Calculated properties

DD-RSH-CAM run on MgZnSe₂ (P4̄m2, tetragonal), Ge_{Zn}, ordered alloy finished: d_min(Ge–Se), q = +2 = 2.36 Å, off-center displacement of Ge (charge state +2) = 0.01 Å, d_min(Ge–Se), q = +1 = 2.50 Å, off-center displacement of Ge (charge state +1) = 0.00 Å, d_min(Ge–Se), q = 0 = 2.66 Å, off-center displacement of Ge (charge state 0) = 0.02 Å